Calculated properties

Task: estimate the HSE06-D3(BJ)//r2SCAN+rVV10 result for a neutral Te atom on Ge's site in adatom-reconstructed clean Ge(111)-2×2 (surface cell area 1.66 nm²) (remark: r2SCAN+rVV10 missed its lab check; includes a rearrangement of the surface).
Answer: L6-to-adatom-site segregation energy, negative if favourable -2.36 eV, segregation energy L6 → L1 (under adatom), negative = favourable -2.03 eV, E<sub>seg</sub>, 6th atomic layer → surface-layer 3-fold site, negative if favorable -2.03 eV, ΔE<sub>seg</sub>(L6→L2), negative for favourable segregation -1.35 eV and energy change on moving the atom from the sixth layer to the third layer -0.76 eV